Simulation summary

TiSn3S4Se4 (space group C2/m), neutral S vacancy (next to 2 Sn and 1 Ti), 24-atom cell, from the pure elements / PET-MAD-S 1.6 (machine-learned potential) (remark: doubtful) / formation energy 1.69 eV
GeSi2N4 (space group Pm, no. 6) / PBEsol / calculated bandgap energy 3.63 eV
AlScCTe (space group R3m, no. 160) / HSE03 / calculated minimum direct energy gap 1.413 eV
Sn2Si5C (space group P-42m, no. 111) / PBE / volume 20.6 A^3/atom
PdCoFe2 (space group P4/mmm, no. 123) / SevenNet-l3i5 (machine-learned potential) (remark: doubtful: it relaxed to a cell whose proportions differ from the given one's by over 8%; without LO-TO splitting) / ω_max(Γ) 217 cm^-1
(1 1 0)-oriented zincblende Sn0.5Ge0.5 surface, 4.3 Å film, hydrogen-capped / HSE06 / calculated minimum direct energy gap 2.580 eV
W2NbCN2 (space group P-6m2, no. 187), neutral W vacancy (VW), 24-atom cell / LDA / density of states N(E) averaged over approximately EF ± 0.4 eV 0.240 states/eV per atom
ordered Al0.5Ga0.5CuO2 (space group P-3m1, no. 164), neutral Ga vacancy (VGa), 32-atom cell, from the pure elements / MACE-MPA-0 (machine-learned potential) / formation energy 6.06 eV